Calculated properties

Within PBEsol ΔSCF on r²SCAN geometries, the hydrogen–arsenic complex (H_i–As_Ga) in zinc blende gallium monoarsenide (charge -1, atom: As with 3 Ga at 2.41 Å and 1 As at 2.96 Å, 3.0 Å from the defect) (remark: such values missed their lab check; one k-point can split like atoms by about 0.3 eV) is found to have a change in arsenic 3d binding energy from its perfect-crystal value of -0.80 eV.